Calculated properties

gaseous Ge(SiH3), name: (silyl)germanium / binary-encounter-Bethe (BEB) theory on G0W0 levels//ωB97X-D3(BJ) (remark: not checked against measurements) / electron-impact TICS at 50 eV: 9.64 Å² / electron-impact TICS at 70 eV: 9.28 Å² / electron-impact TICS at 100 eV: 8.32 Å² / electron-impact TICS at 200 eV: 5.88 Å² / electron-impact TICS at 500 eV: 3.16 Å² / electron-impact TICS at 1000 eV: 1.85 Å²
gaseous Co(MeCp)(chd), name: (1,3-cyclohexadiene)(methylcyclopentadienyl)cobalt / binary-encounter-Bethe (BEB) theory on G0W0 levels//ωB97X-D3(BJ) (remark: not checked against measurements) / electron-impact TICS at 50 eV: 33.1 Å² / electron-impact TICS at 70 eV: 35.2 Å² / electron-impact TICS at 100 eV: 34.6 Å² / electron-impact TICS at 200 eV: 28.2 Å² / electron-impact TICS at 500 eV: 17.0 Å² / electron-impact TICS at 1000 eV: 10.5 Å²
gaseous MoCp(allyl), name: (allyl)(cyclopentadienyl)molybdenum / binary-encounter-Bethe (BEB) theory on G0W0 levels//ωB97X-D3(BJ) (remark: not checked against measurements; a ground state's spin is unsure) / electron-impact TICS at 50 eV: 27.4 Å² / electron-impact TICS at 70 eV: 28.3 Å² / electron-impact TICS at 100 eV: 27.0 Å² / electron-impact TICS at 200 eV: 21.0 Å² / electron-impact TICS at 500 eV: 12.1 Å² / electron-impact TICS at 1000 eV: 7.32 Å²
gaseous Zr(NH2)3, name: triamidozirconium / binary-encounter-Bethe (BEB) theory on G0W0 levels//ωB97X-D3(BJ) (remark: not checked against measurements) / electron-impact TICS at 50 eV: 14.4 Å² / electron-impact TICS at 70 eV: 14.9 Å² / electron-impact TICS at 100 eV: 14.3 Å² / electron-impact TICS at 200 eV: 11.3 Å² / electron-impact TICS at 500 eV: 6.59 Å² / electron-impact TICS at 1000 eV: 3.99 Å²
gaseous Ta(NtBu)Cl, name: (tert-butylimido)chlorotantalum / binary-encounter-Bethe (BEB) theory on G0W0 levels//ωB97X-D3(BJ) (remark: not checked against measurements; spin-contaminated) / electron-impact TICS at 50 eV: 22.4 Å² / electron-impact TICS at 70 eV: 23.2 Å² / electron-impact TICS at 100 eV: 22.2 Å² / electron-impact TICS at 200 eV: 17.3 Å² / electron-impact TICS at 500 eV: 9.99 Å² / electron-impact TICS at 1000 eV: 6.02 Å²
gaseous Ru(CNMe), name: (methyl isocyanide)ruthenium / binary-encounter-Bethe (BEB) theory on G0W0 levels//ωB97X-D3(BJ) (remark: not checked against measurements) / electron-impact TICS at 50 eV: 16.8 Å² / electron-impact TICS at 70 eV: 17.2 Å² / electron-impact TICS at 100 eV: 16.4 Å² / electron-impact TICS at 200 eV: 12.9 Å² / electron-impact TICS at 500 eV: 7.55 Å² / electron-impact TICS at 1000 eV: 4.57 Å²
gaseous VCp, name: (cyclopentadienyl)vanadium / binary-encounter-Bethe (BEB) theory on G0W0 levels//ωB97X-D3(BJ) (remark: not checked against measurements) / electron-impact TICS at 50 eV: 16.1 Å² / electron-impact TICS at 70 eV: 16.6 Å² / electron-impact TICS at 100 eV: 16.0 Å² / electron-impact TICS at 200 eV: 12.6 Å² / electron-impact TICS at 500 eV: 7.47 Å² / electron-impact TICS at 1000 eV: 4.55 Å²
gaseous Mo(C6H6)(CO)3, name: (benzene)tricarbonylmolybdenum / binary-encounter-Bethe (BEB) theory on G0W0 levels//ωB97X-D3(BJ) (remark: not checked against measurements) / electron-impact TICS at 50 eV: 27.9 Å² / electron-impact TICS at 70 eV: 29.7 Å² / electron-impact TICS at 100 eV: 29.2 Å² / electron-impact TICS at 200 eV: 23.6 Å² / electron-impact TICS at 500 eV: 14.1 Å² / electron-impact TICS at 1000 eV: 8.60 Å²
gaseous Rh(PF3), name: (trifluorophosphine)rhodium / binary-encounter-Bethe (BEB) theory on G0W0 levels//ωB97X-D3(BJ) (remark: not checked against measurements) / electron-impact TICS at 50 eV: 11.9 Å² / electron-impact TICS at 70 eV: 13.0 Å² / electron-impact TICS at 100 eV: 13.2 Å² / electron-impact TICS at 200 eV: 11.3 Å² / electron-impact TICS at 500 eV: 7.13 Å² / electron-impact TICS at 1000 eV: 4.45 Å²
gaseous RhCp(CO)(N2), name: carbonyl(cyclopentadienyl)(dinitrogen)rhodium / binary-encounter-Bethe (BEB) theory on G0W0 levels//ωB97X-D3(BJ) (remark: not checked against measurements) / electron-impact TICS at 50 eV: 23.2 Å² / electron-impact TICS at 70 eV: 24.7 Å² / electron-impact TICS at 100 eV: 24.4 Å² / electron-impact TICS at 200 eV: 19.8 Å² / electron-impact TICS at 500 eV: 11.9 Å² / electron-impact TICS at 1000 eV: 7.28 Å²
gaseous Y(OMe)2, name: dimethoxoyttrium / binary-encounter-Bethe (BEB) theory on G0W0 levels//ωB97X-D3(BJ) (remark: not checked against measurements) / electron-impact TICS at 50 eV: 14.9 Å² / electron-impact TICS at 70 eV: 15.5 Å² / electron-impact TICS at 100 eV: 15.1 Å² / electron-impact TICS at 200 eV: 12.0 Å² / electron-impact TICS at 500 eV: 7.11 Å² / electron-impact TICS at 1000 eV: 4.33 Å²
gaseous Rh(MeCp)2, name: bis(methylcyclopentadienyl)rhodium / binary-encounter-Bethe (BEB) theory on G0W0 levels//ωB97X-D3(BJ) (remark: not checked against measurements) / electron-impact TICS at 50 eV: 37.5 Å² / electron-impact TICS at 70 eV: 39.1 Å² / electron-impact TICS at 100 eV: 37.7 Å² / electron-impact TICS at 200 eV: 29.7 Å² / electron-impact TICS at 500 eV: 17.3 Å² / electron-impact TICS at 1000 eV: 10.5 Å²